Simulation summary

Compound & System & Functional & Remark & Result \\
\hline
V_O near the interfaces of a HfO2/SiO2 bilayer on Si(001) & 0.9 Å inside the amorphous HfO2 layer from interface 3 (second SiO2/HfO2 boundary), 2 Hf and 1 Si neighbours bonded & HISS & one site in one model; one charge is only metastable; the same calculation in HSE06 missed its lab check & (+1/0) charge transition level above the Si VBM -0.04 eV \\
an O vacancy with added 2 H near the interface of SiO2 on Si(001) (model 2) & 0.2 Å into the amorphous SiO2 from interface 1 & DFT (r2SCAN) & one site in one model; one charge is only metastable; the same calculation in HSE06 missed its lab check & (+2/+1) charge transition level above the Si VBM -0.49 eV; (+2/0) charge transition level above the Si VBM -1.21 eV; (+1/0) charge transition level above the Si VBM -1.92 eV \\
O vacancy decorated with 2 H atoms in the interfacial region of Si4O5N2 on Si(001) & in the silicon, 0.6 Å away from interface 2 & TASK & one site in one model; a metastable level in HSE06; the same calculation in HSE06 missed its lab check & (+2/+1) charge transition level above the Si VBM 0.29 eV \\
Si vacancy with 2 added H atoms near the Si2N2O/Si(001) interface & in the silicon, 3.5 Å away from interface 1 & TASK & one site in one model; one charge is only metastable; the same calculation in HSE06 missed its lab check & (-1/-2) charge transition level above the Si VBM 1.25 eV \\